{"compound": "AlH(CH3)2 adsorbed on Al/Cu-terminated η2-CuAl(001) (axes b < c < a)", "method": "rev-vdW-DF2", "shortest Al-Cu distance (adsorbate Al, surface Cu) [Å]": 2.65, "nearest-neighbor distance from adsorbate Al to surface Al [Å]": 2.65, "shortest C-Al distance (adsorbate C, surface Al) [Å]": 2.21, "shortest H-Al distance (adsorbate H, surface Al) [Å]": 1.72, "max. Al-C bond length (adsorbate) [Å]": 2.15, "intramolecular Al–H bond length of the adsorbed species [Å]": 1.74}